Relaxed structures from a DFT study of a P vacancy near the interface of pseudomorphic In0.5Ga0.5As on InP(001)

They can include metastable forms and reference structures, such as a clean host or a free molecule. Learned potentials proposed many of the starting structures, and made any amorphous part.

A periodic cell (As112Ga48In144P79, charge -1), relaxed in HSE06:
383
Lattice="11.8138 11.8138 0 -11.8138 11.8138 0 0 0 35.5036" pbc="T T T"
As -1.531 1.575 0.723
As 1.533 4.338 0.729
As -7.41 7.49 0.715
As -1.526 7.479 0.725
As 4.362 7.472 0.725
As -4.36 10.247 0.729
As 1.536 10.246 0.729
As 7.428 10.235 0.723
As -7.444 13.382 0.727
As -1.535 13.381 0.727
As 4.366 13.376 0.723
As -4.384 16.151 0.728
As 1.537 16.161 0.733
As 7.454 16.163 0.723
As -1.569 19.274 0.714
As 1.531 22.05 0.734
In 0 0.003 2.16
Ga -2.95 2.957 2.21
Ga 2.951 2.953 2.212
In -5.9 5.909 2.16
In 0 5.908 2.163
In 5.897 5.908 2.161
Ga -8.847 8.86 2.206
Ga -2.944 8.86 2.212
Ga 2.953 8.859 2.213
Ga 8.851 8.858 2.209
In -5.904 11.814 2.157
In 0.001 11.814 2.162
In 5.902 11.811 2.16
Ga -2.957 14.767 2.208
Ga 2.953 14.765 2.211
In -0.015 17.722 2.155
As 1.597 19.173 3.647
As -1.596 4.455 3.663
As 4.307 4.452 3.663
As -4.305 7.362 3.662
As 1.597 7.36 3.664
As -7.5 10.363 3.659
As -1.594 10.362 3.664
As 4.308 10.36 3.663
As 10.213 10.359 3.653
As -10.217 13.266 3.662
As -4.31 13.267 3.66
As 1.597 13.267 3.662
As 7.504 13.267 3.654
As -1.601 16.265 3.66
As 4.313 16.268 3.655
As -4.315 19.171 3.661
In 0.001 2.954 5.109
In -5.905 8.861 5.107
In 0.001 8.861 5.111
In 5.905 8.86 5.11
Ga -8.859 11.814 5.15
Ga 8.86 11.813 5.146
In -5.907 14.767 5.108
In -0.001 14.767 5.108
In 5.908 14.767 5.105
Ga -2.956 17.72 5.15
Ga 2.951 17.72 5.143
In 0.003 20.675 5.099
Ga -2.953 5.908 5.152
Ga 2.952 5.907 5.153
Ga -2.954 11.814 5.151
Ga 2.953 11.814 5.152
As -4.324 4.422 6.603
As 1.584 4.422 6.606
As -1.585 7.392 6.606
As 4.323 7.391 6.606
As -10.23 10.328 6.601
As -4.323 10.33 6.605
As 1.584 10.33 6.606
As 7.492 10.329 6.602
As -7.491 13.298 6.604
As -1.585 13.299 6.604
As 4.323 13.3 6.603
As 10.229 13.297 6.602
As -4.323 16.236 6.604
As 1.584 16.237 6.601
As -1.582 19.206 6.598
As 4.32 19.205 6.598
In 0 -0.001 8.073
Ga -2.954 2.953 8.074
Ga 2.954 2.953 8.077
In -5.909 5.908 8.072
In -0.001 5.907 8.076
In 5.908 5.907 8.077
Ga -8.861 8.859 8.073
Ga -2.955 8.861 8.077
Ga 2.954 8.861 8.077
Ga 8.863 8.861 8.073
In -5.907 11.814 8.076
In -0.001 11.815 8.076
In 5.907 11.814 8.073
Ga -2.953 14.768 8.077
Ga 2.953 14.769 8.075
In 0 17.722 8.073
As -1.593 4.43 9.547
As 4.316 4.43 9.549
As -4.319 7.384 9.548
As 1.591 7.384 9.548
As -7.5 10.336 9.547
As -1.593 10.338 9.549
As 4.316 10.338 9.547
As 10.224 10.336 9.548
As -10.223 13.289 9.548
As -4.316 13.291 9.549
As 1.591 13.292 9.548
As 7.498 13.291 9.547
As -1.59 16.245 9.548
As 4.314 16.246 9.548
As -4.313 19.198 9.548
As 1.591 19.198 9.548
In -0.001 2.953 11.019
Ga -2.955 5.907 11.018
Ga 2.954 5.907 11.019
In -5.909 8.86 11.023
In 0 8.861 11.02
In 5.908 8.861 11.019
Ga -8.861 11.813 11.021
Ga -2.954 11.815 11.021
Ga 2.954 11.815 11.019
Ga 8.86 11.814 11.019
In -5.907 14.767 11.022
In 0 14.769 11.022
In 5.906 14.768 11.019
Ga -2.951 17.721 11.022
Ga 2.953 17.722 11.022
In 0 20.673 11.023
As -4.323 4.438 12.491
As 1.584 4.438 12.489
As -1.585 7.375 12.489
As 4.323 7.377 12.49
As -10.23 10.345 12.495
As -4.324 10.346 12.493
As 1.584 10.346 12.489
As 7.491 10.346 12.491
As -7.491 13.281 12.493
As -1.585 13.284 12.494
As 4.323 13.283 12.491
As 10.229 13.282 12.491
As -4.322 16.252 12.493
As 1.584 16.253 12.495
As -1.582 19.189 12.497
As 4.32 19.19 12.497
Ga -2.954 2.953 13.945
Ga 2.953 2.954 13.944
Ga -2.953 8.86 13.944
Ga 2.952 8.861 13.943
Ga 8.858 8.861 13.946
Ga -2.954 14.768 13.95
Ga 2.954 14.768 13.946
In -0.002 0.001 13.988
In -5.905 5.907 13.988
In 0.001 5.907 13.984
In 5.905 5.908 13.986
Ga -8.863 8.862 13.953
In -5.906 11.814 13.991
In 0.001 11.814 13.986
In 5.907 11.815 13.987
In 0.003 17.721 13.996
As -1.594 4.406 15.432
As 4.308 4.408 15.432
As -4.305 7.406 15.434
As 1.597 7.408 15.432
As -7.501 10.314 15.441
As -1.596 10.313 15.433
As 4.307 10.316 15.432
As 10.213 10.316 15.436
As -10.217 13.314 15.434
As -4.31 13.315 15.441
As 1.597 13.315 15.434
As 7.503 13.315 15.436
As -1.6 16.222 15.442
As 4.313 16.219 15.436
As -4.316 19.224 15.435
As 1.597 19.223 15.449
In 0.001 2.954 16.934
Ga -2.944 5.908 16.883
Ga 2.953 5.908 16.883
In -5.9 8.859 16.935
In 0 8.86 16.933
In 5.897 8.86 16.934
Ga -8.861 11.817 16.885
Ga -2.95 11.811 16.886
Ga 2.951 11.815 16.884
Ga 8.857 11.815 16.888
In -5.912 14.77 16.936
In 0 14.765 16.936
In 5.91 14.768 16.939
Ga -2.963 17.724 16.887
Ga 2.967 17.722 16.89
In -0.015 20.673 16.941
As -4.36 4.521 18.367
As 1.536 4.522 18.366
As -1.526 7.289 18.371
As 4.362 7.296 18.37
As -10.277 10.421 18.363
As -4.359 10.419 18.372
As 1.533 10.43 18.367
As 7.43 10.431 18.368
As -7.448 13.206 18.372
As -1.531 13.192 18.373
As 4.37 13.199 18.369
As 10.278 13.201 18.369
As -4.386 16.346 18.373
As 1.531 16.345 18.362
As -1.569 19.121 18.381
As 4.404 19.092 18.38
In -2.944 2.961 19.94
In 2.95 2.963 19.944
In -8.85 8.848 19.915
In -2.937 8.855 19.946
In 2.938 8.859 19.94
In -2.958 14.771 19.918
In 2.956 14.781 19.92
In -5.852 5.915 20.008
In 0.015 5.91 19.986
In 5.889 5.913 19.991
In 8.804 8.855 19.963
In -5.904 11.811 19.964
In 0.002 11.805 19.99
In 5.898 11.809 19.984
In -0.011 17.734 19.962
In -0.004 23.616 19.968
P 1.476 1.476 21.417
P -1.449 4.407 21.437
P 1.47 7.407 21.446
P -7.353 10.287 21.407
P 4.415 10.322 21.435
P -4.437 13.313 21.412
P 1.464 13.337 21.414
P 7.377 13.313 21.42
P 4.449 16.233 21.416
P -1.496 16.253 21.409
P 1.47 19.22 21.413
P -1.485 22.121 21.417
P 4.415 4.432 21.451
P -4.347 7.374 21.486
P 7.288 7.436 21.485
P -1.452 10.295 21.45
In 0.005 2.93 22.923
In -5.868 8.846 22.912
In -8.85 11.777 22.857
In -2.95 11.815 22.87
In 2.947 11.842 22.882
In 8.839 11.794 22.879
In -5.913 14.767 22.907
In -0.011 14.805 22.894
In 5.927 14.789 22.915
In -2.994 17.736 22.876
In 2.963 17.729 22.873
In -0.011 20.666 22.91
In -2.808 5.922 23.005
In 2.944 5.932 22.953
In 0.008 8.839 22.988
In 5.761 8.847 23.037
P -7.349 13.214 24.333
P -1.524 13.354 24.333
P -4.392 4.443 24.373
P 1.506 4.377 24.371
P -7.368 7.374 24.36
P -4.368 10.303 24.367
P 7.353 10.338 24.371
P 1.457 10.41 24.365
P 4.43 13.314 24.358
P 10.325 13.255 24.359
P -4.484 16.294 24.367
P 1.481 16.269 24.356
P -1.504 19.194 24.36
P 1.482 22.142 24.357
P -1.245 7.277 24.579
P 4.19 7.479 24.576
In -2.936 2.94 25.838
In -5.874 5.916 25.841
In 5.806 5.941 25.833
In -2.855 8.828 25.832
In -8.85 8.852 25.827
In 8.826 8.852 25.84
In -5.865 11.772 25.827
In 5.889 11.828 25.837
In -0.043 11.89 25.791
In -8.819 14.692 25.792
In -2.997 14.81 25.826
In 2.954 14.787 25.836
In -0.011 17.73 25.828
In -0.001 23.609 25.837
In 0.392 5.797 26.215
In 2.563 8.977 26.205
P -1.456 4.379 27.32
P -4.384 7.384 27.3
P 7.334 7.384 27.3
P -7.368 10.321 27.299
P 10.322 10.321 27.3
P -1.455 10.388 27.279
P 4.411 10.39 27.32
P -10.339 13.268 27.3
P -4.432 13.291 27.294
P 1.475 13.314 27.299
P 7.382 13.291 27.306
P -7.403 16.192 27.279
P -1.492 16.261 27.299
P 4.446 16.26 27.301
P 1.475 19.198 27.3
In 2.563 5.79 28.394
In 0.395 8.971 28.381
In -0.043 2.878 28.808
In -2.854 5.94 28.767
In 5.806 8.828 28.766
In -5.874 8.852 28.758
In -8.86 11.795 28.764
In -2.936 11.827 28.761
In 8.816 11.771 28.773
In 2.995 11.89 28.808
In -5.925 14.754 28.762
In -0.001 14.787 28.762
In 5.949 14.81 28.772
In -2.988 17.73 28.76
In 2.963 17.73 28.772
In -0.011 20.665 28.771
P 4.19 7.288 30.023
P -1.244 7.492 30.02
P 1.457 4.357 30.234
P -4.368 4.465 30.233
P -7.368 7.394 30.239
P -4.391 10.324 30.226
P 7.329 10.288 30.233
P 1.506 10.391 30.228
P -7.383 13.268 30.242
P -1.488 13.327 30.24
P -4.461 16.244 30.228
P 1.482 16.254 30.243
P -1.504 19.202 30.239
P 1.481 22.127 30.243
P 10.29 13.228 30.266
P 4.465 13.367 30.267
In 0.008 5.929 31.611
In 5.761 5.921 31.562
In -2.808 8.846 31.593
In 2.944 8.836 31.646
In -2.95 2.953 31.729
In -5.868 5.922 31.687
In 8.819 8.845 31.724
In -8.851 8.852 31.727
In -5.887 11.793 31.684
In 0.006 11.838 31.676
In 5.901 11.814 31.692
In -8.867 14.74 31.718
In -2.975 14.788 31.72
In 2.964 14.805 31.742
In -0.011 17.729 31.689
In -0.012 23.591 31.705
P -1.452 4.473 33.149
P 7.288 7.332 33.115
P -4.347 7.394 33.114
P 4.415 10.336 33.149
P 4.415 4.447 33.164
P 1.47 7.361 33.154
P -7.365 10.349 33.183
P 10.318 10.329 33.191
P -1.449 10.361 33.162
P -10.35 13.244 33.185
P -4.436 13.269 33.179
P 1.475 13.292 33.182
P 7.376 13.269 33.188
P -1.485 16.274 33.182
P 4.461 16.295 33.192
P 1.47 19.176 33.186
In 0.002 2.963 34.61
In -5.852 8.853 34.591
In 0.015 8.857 34.613
In 5.889 8.855 34.608
In -5.916 14.773 34.615
In -0.004 14.779 34.631
In 5.91 14.77 34.636
In -3.01 17.727 34.636
In -0.011 20.661 34.637
In -2.937 5.913 34.653
In 2.938 5.909 34.659
In -8.858 11.8 34.679
In -2.944 11.807 34.659
In 2.95 11.804 34.655
In 8.856 11.811 34.682
In 2.963 17.733 34.685
